Task: estimate the r²SCAN0 result for Ba16AgHf3O24 in P-1 (remark: the magnetic order is undecided).
Answer: magnetic moment 0.02 Bohr magnetons per atom

Task: estimate the DFT-r2SCAN result for the ThMo₆Se₈(112̄0) surface in R3̄.
Answer: ionization potential (IP) 5.20 eV

Task: estimate the DFT-r2SCAN result for Cs₆Ta₃Ni₃Cu₂Zn₂As₁₀ in P4̄m2.
Answer: magnetic moment 0.00 Bohr magnetons per atom

Task: estimate the DFT-r2SCAN result for MgSc₈In₂₂TcS₄₈ in R3 (remark: the magnetic order is undecided).
Answer: maximum local magnetic moment 1.98 Bohr magnetons, μ0M 0.02 T and E(lowest non-FM order) − E(FM) 0.0 meV per magnetic atom

Q: What does DFT-r2SCAN give for the ScIrTe(110) surface in F4̄3m?
A: The electron work function is 3.65 eV.

Task: estimate the r²SCAN, against HSE06's band edges result for N on O's site in La4Si2O7Se3 in I41/amd.
Answer: depth of the impurity acceptor level above the top of the valence band 0.59 eV and ionization energy of the deepest defect level, measured from the nearer band edge 0.59 eV

Q: What does DFT-r2SCAN give for zircon-type ZrSiO₄?
A: The bulk modulus B0 is 226 GPa.
As measured, it has a bulk modulus of 223.9 GPa (zircon, 298 K, adiabatic).

Task: estimate the DFT-HSE06 result for Sc₁₁Ga₄SnO₂₄ in P1.
Answer: V/N 11.5 A^3/atom

Q: What does DFT-r2SCAN give for Ni₂Pd₃ in C2/c?
A: The maximum local magnetic moment is 1.07 Bohr magnetons, the μ0M is 0.47 T, the absolute DOS spin polarization at EF is 74 % and the E(lowest non-FM order) − E(FM) is 34 meV per magnetic atom.

Q: What does BEEF-vdW, on RPBE's structures give for the Au₄GeAs₇(001) surface in P1 (slab: large) (remark: relaxed again to a c axis 12% shorter than its try's)?
A: The COOH adsorption energy (BEEF-vdW) is -0.64 eV, the HCOO adsorption energy (BEEF-vdW) is -1.32 eV and the COOH adsorption energy minus HCOO adsorption energy using the BEEF-vdW functional is 0.68 eV.

Task: estimate the DFT-r2SCAN result for Li₂GeSe₃ in Cmc2₁.
Answer: calculated min. direct gap 2.15 eV and calculated energy gap including spin-orbit interaction 1.92 eV

Task: estimate the r²SCAN+U result for VP₂O₇ in P2₁/c.
Answer: calculated min. direct gap 1.12 eV

Q: What does DFT-r2SCAN give for Ta₁₄Nb₄W₆GeS₃ in P4mm?
A: The ρ_calc is 14.40 g/cm^3, the E_compound − E_competing phases is 48 meV/atom, the E_coh is 7.33 eV atom⁻¹ and the DOS at EF is 0.61 per eV per atom.

Q: What does SCAN give for Ba3Lu2Ag2O5Te2 in I4/mmm?
A: The formation energy per atom is -2.54 eV atom⁻¹.

Q: What does DFT-r2SCAN give for Ba₈SnO₆ in I4/mmm?
A: The ρ_calc is 5.63 g/cm^3, the E_compound − E_competing phases is 49 meV/atom and the E_coh is 4.77 eV atom⁻¹.

Task: estimate the the study of doping limits (r²SCAN+rVV10, against HSE06's band edges) result for RbCu₂TaTe₂Se₂ in Ama2.
Answer: p-type pinning level E_pin − E_VBM -0.26 eV, n-type doping limit below the CBM 0.52 eV and higher of the two doping limits, each measured into the gap from its band edge 0.52 eV

Task: estimate the r²SCAN+rVV10 result for olivine-type CaYGaO₄ in Pnma.
Answer: V/N 13.9 A^3/atom

Q: What does DFT-r2SCAN give for HfRuTe in F4̄3m?
A: The shear modulus is 67 GPa and the Young's modulus is 175 GPa.

Task: estimate the DFT-r2SCAN result for BeB₃₁ON₃₁ in R3m.
Answer: shear modulus 388 GPa and Young's modulus 870 GPa

Task: estimate the DFT-r2SCAN result for the TiNiAl(211) surface in Imma.
Answer: γ_surf 1.99 J/m²

Task: estimate the r²SCAN+rVV10 result for LiHg₃₀CmSe₈S₂₄ in Cm.
Answer: V/N 26.3 A^3/atom

Q: What does DFT-r2SCAN give for HgInGaSe₂S₂ in C2?
A: The formation energy per atom is -0.62 eV atom⁻¹.

Q: What does DD-r²SCANH give for Mg₂SiO₄ in Pmma?
A: The calculated band-gap energy is 7.62 eV.
In the lab, Mg2SiO4 (forsterite, Pnma) shows a band gap of 8.7 eV (300 K, normal-incidence specular reflectance).

Task: estimate the DFT-r2SCAN result for Rb₂LaPd₅As₂ in Cmcm.
Answer: shear modulus 13 GPa and Young's modulus 36 GPa